Computed values

Calculations on Al substituting for Sn (6-fold site) in CuCo2Sn2 (space group Pmma) (12.5% Al) with BLYP yield a density of states within about 0.4 eV of the Fermi energy of 0.715 states/eV per atom, a spin polarization P close to the Fermi level of -9.96 %, a total spin magnetic moment of the cell of 2.078 Bohr magnetons and a maximum local spin moment of 0.346 Bohr magnetons.
Calculations on a neutral zinc-on-magnesium antisite in hexagonal ZnCu3Mg2 (space group P63/mmc) (36-site supercell) with DFT-r2SCAN yield a density of states within about 0.4 eV of the Fermi energy of 0.330 states/eV per atom.
Calculations on a neutral O interstitial in CaMnRhP2 (space group I-4m2) (25-atom cell) with DFT-HSE06 yield a density of states within about 0.4 eV of the Fermi energy of 0.245 states/eV per atom.
Calculations on Ru3Pd3Al2Ga4 (space group C2/m) with DFT-r2SCAN yield a density of states within about 0.4 eV of the Fermi energy of 0.222 states/eV per atom and a mixing energy relative to RuPdGa2 and RuPdAl2 in the P4/mmm structure of 0.336 meV per atom.
Calculations on a tungsten atom occupying a hafnium lattice site in cubic V4ZrHf (space group F-43m) (1/4 substitution) with DFT (LDA) yield a density of states within about 0.4 eV of the Fermi energy of 1.711 states/eV per atom.
With optB88-vdW, we obtain for Bi substituting for Fe in Fe3Ge (space group Pm-3m) (16.7% Bi) a density of states within about 0.4 eV of the Fermi energy of 1.180 states/eV per atom, a spin polarization P close to the Fermi level of -19.08 %, a total spin magnetic moment of the cell of 6.881 Bohr magnetons and a maximum local spin moment of 2.540 Bohr magnetons.
With AM05, we obtain for hexagonal AlHgZn2Sr2 (space group P-6m2) a density of states within about 0.4 eV of the Fermi energy of 0.596 states/eV per atom.
Calculations on a neutral zinc vacancy in triclinic Ga3ZnLa (space group P-1) (30-site supercell) with r²SCAN+SOC yield a density of states within about 0.4 eV of the Fermi energy of 0.302 states/eV per atom.
Calculations on a neutral scandium vacancy (site 5 of 5) in tetragonal HfSc14Mg (space group P4/mmm) (32-site supercell) with HSEsol yield a density of states within about 0.4 eV of the Fermi energy of 1.205 states/eV per atom.
With DFT-PBEsol, we obtain for neutral carbon at an interstitial site in monoclinic AlIrMo4Nb2 (space group Pm) (32-site supercell) a density of states within about 0.4 eV of the Fermi energy of 0.846 states/eV per atom.
Calculations on a tin atom occupying a silicon lattice site (site 3 of 3) in monoclinic Au5Ca4Si3 (space group Cm) (1/9 substitution) with DFT-r2SCAN yield a density of states within about 0.4 eV of the Fermi energy of 0.303 states/eV per atom.
With HISS, we obtain for a neutral aluminum vacancy (next to 6 Al, 2 Mo, 2 Nb and 2 Ti) in tetragonal Al5MoNbTi (space group P4/mmm) (32-site supercell) a density of states within about 0.4 eV of the Fermi energy of 0.346 states/eV per atom.
Calculations on orthorhombic AgNi15B8 (space group Imm2) with DFT (LDA) yield a density of states within about 0.4 eV of the Fermi energy of 0.621 states/eV per atom.
Calculations on tetragonal Sn2AlLa9 (space group P4/mmm) with MS-PBEl yield a density of states within about 0.4 eV of the Fermi energy of 1.158 states/eV per atom.
Calculations on trigonal In3Ag2RhLa3 (space group P31m) with r²SCAN+SOC yield a density of states within about 0.4 eV of the Fermi energy of 0.833 states/eV per atom.
With optB88-vdW, we obtain for Bi substituting for Zr (site 1 of 3) in Zr3MoAl2N2 (space group P3m1) (1 in 12) a density of states within about 0.4 eV of the Fermi energy of 0.426 states/eV per atom.